Fe5Ni (space group P4/mmm); LDA+SOC (remark: not the ground state); near-Fermi-level density of states (DOS, window half-width ≈ 0.2 eV): 1.046 states/eV per atom; maximum atom-resolved spin moment: 2.337 μ_B; largest orbital moment magnitude on any atom: 0.063 μ_B
Pb3SSeTe2Zn (space group #6), under uniaxial strain of -2.4% in the [001] direction; HSE06; V/N: 31.1 Å^3/atom